{"compound": "junction between PbHfO3 and Ca0.5Sr0.5HfO3 on PbHfO3(001)", "method": "a dielectric-dependent hybrid with spin–orbit coupling", "VBM of PbHfO3 relative to Ca0.5Sr0.5HfO3 [eV]": 1.191, "calculated E_g(PbHfO3) [eV]": 3.484, "calculated E_g(Ca0.5Sr0.5HfO3) [eV]": 6.450}
{"compound": "Al0.125Ga0.875N/In0.0625Al0.8125Ga0.125N on GaN(0001)", "method": "HSE06 with spin–orbit coupling", "remark": "this method failed a lab check: barrier for holes", "VBM of Al0.125Ga0.875N relative to In0.0625Al0.8125Ga0.125N [eV]": 0.348}